Calculated properties

tetragonal Sc2NbSb in P4/mmm by PET-OMat-S (machine-learned potential) -> compression modulus 82 GPa
tetragonal GdSc2ZnN in P4/mmm by HISS -> compression modulus 104 GPa
tetragonal B2AsP in P-4m2 by PBEsol -> compression modulus 155 GPa
cubic TiAgZn2 in Fm-3m by r²SCAN -> compression modulus 119 GPa
monoclinic RuBi2 in C2/m by PBEsol -> compression modulus 53 GPa
Ge5Si4C in Imm2 by MACE-MPA-0 (machine-learned potential) -> compression modulus 84 GPa
Ni4BGe in P4/mmm by PBEsol -> compression modulus 200 GPa
CoNi2Cd in P4/mmm by PET-OMat-S (machine-learned potential) -> compression modulus 143 GPa
rhombohedral CoPdGeSi3 in R3m, fixed CoNiGeSi3 cell by MACE-MPA-0 (machine-learned potential) -> compression modulus 221 GPa
CdTiO3 in Pnma by HSE06 -> compression modulus 215 GPa [measured: bulk modulus 212 GPa (perovskite, isotropic aggregate)]
rhombohedral Sr2PtNiO6 in R-3 by SevenNet-l3i5 (machine-learned potential) -> compression modulus 132 GPa
rhombohedral TaCrW2C3 in R3m by PET-OMat-S (machine-learned potential) -> compression modulus 296 GPa
cubic ZrO2 in Fm-3m by r²SCAN -> compression modulus 257 GPa [measured: ZrO2 (cubic, Fm-3m): bulk modulus 239 GPa (film, nanostructure, nanocrystalline, 5-10 nm grains, stabilizer-free, derived from indentation, nanoindentation)]
Ta5In3 in Cmmm by PBEsol -> compression modulus 166 GPa
Mg2La2Sb2N in I4/mmm by r²SCAN -> compression modulus 64 GPa
Au3NbSeTe3 in R3m by r²SCAN -> compression modulus 32 GPa